Within HSE06, InTiO3 in P-31m is found to have an energy of formation of -2.47 eV per atom.
Within r²SCAN, Y2Co2Ni15 in P63/mmc is found to have an energy of formation of -0.16 eV per atom.
Within r²SCAN, Rh3Be4 in No. 12 is found to have an energy of formation of -0.63 eV per atom.
DyRh4Pb in No. 186 was studied in r²SCAN, where its energy of formation equals -0.42 eV per atom.
Within r²SCAN, CeCr2B6 in No. 71 is found to have an energy of formation of -0.58 eV per atom.
Within rev-vdW-DF2, Pt2SI2 in No. 141 is found to have an energy of formation of -0.19 eV per atom.
Within r2SCAN+rVV10, CuAl2Cl7 in No. 5 is found to have an energy of formation of -1.57 eV per atom.
barium selenite in No. 14 was studied in PBE, where its energy of formation equals -1.88 eV per atom. Experimentally, BaSeO3 (P21/m) has a formation enthalpy of -1040.6 kJ/mol (single crystal, 298 K).
Y6PtSb2 in No. 189 was studied in r²SCAN, where its energy of formation equals -0.99 eV per atom.
Within r2SCAN+U, Cs2Ni2As2O3(AsO4)2 in P3 is found to have an energy of formation of -1.55 eV per atom.
Li3LaAs2 in No. 164 was studied in r2SCAN+rVV10, where its energy of formation equals -1.18 eV per atom.
Within PBE, Cs4PTe in P-3m1 is found to have an energy of formation of -0.62 eV per atom.